Computed values

## In2GaBP4 (space group Pmm2)
optB88-vdW results
remark: doubtful: it includes the strain energy of another functional's geometry
E_f: -0.12 eV per atom

## ZnHfSiO5 (space group C2/c)
DFT (LDA) results
calculated band gap Eg: 3.63 eV

## BrF3PdRb2 (space group Amm2)
DFT-r2SCAN results
remark: without LO-TO splitting
highest optical phonon frequency at Γ: 506 cm⁻¹

## TiP-type hafnium phosphide (space group P6_3/mmc)
DFT-PBEsol results
atomic volume: 17.5 Å³ per atom

## In2GaAlO6 (space group P-6m2)
DFT-r2SCAN results
remark: without LO-TO splitting
highest optical phonon frequency at Γ: 743 cm⁻¹

## BrClO4Pb2Sb2 (space group Amm2)
TPSSh results
calculated band gap Eg: 2.58 eV

## CN2NbTa2 (space group Pm)
DFT-PBEsol results
remark: without LO-TO splitting
highest optical phonon frequency at Γ: 740 cm⁻¹

## Ba4CaSc3Sb4 (barium calcium scandium antimonide) (space group I-42m)
DFT-PBEsol results
remark: doubtful: the average over energy may be far from the value at the Fermi level itself, and can even change the other way
density of states within about 0.4 eV of the Fermi energy: 1.337 states/eV per atom